PBE0@PBE run on MgCdSe₂ in R3m, +1% biaxial strain in the (10-10) plane, other dimensions held finished: calculated smallest direct gap = 2.650 eV